amorphous InGaZnO4, In atom (with a share of the trapped electrons; neighbours O at 2.06, 2.20 and 2.25 Å; nearest metal Zn at 2.48 Å; 4.01 Å from the defect) at interstitial H (charge -1; as a hydroxyl; nearest metals Zn at 2.2 Å, Zn at 2.4 Å, In at 2.8 Å, Ga at 2.9 Å and Zn at 3.1 Å) by LAK ΔSCF on r2SCAN geometries (remark: not checked against measurements; a learned potential made the glass; metals trap two of the electrons, and in HSE06 such forms are almost never as stable as charge +1; includes a lasting rearrangement of the glass; without the cell's charged background, about 0.2 eV higher per unit of positive charge) → EB(In 3d) − ⟨EB(In 3d, defect-free film)⟩ -0.51 eV